Simulation summary

Calculations on Ni(NH3)2C2O4 (C2/c) with r²SCAN+U+rVV10 yield a magnetic moment of 0.00 μB per atom.
Calculations on GaPuCl5 (C2/c) with r²SCAN+rVV10 yield a magnetic moment of 0.00 μB per atom.
With r²SCAN+rVV10, we obtain for V3Te4Se2 (C2/m) a magnetic moment of 0.51 μB per atom.
With r²SCAN+rVV10, we obtain for Rb3Pu3SnTe8 (R-3m) a magnetic moment of 0.96 μB per atom.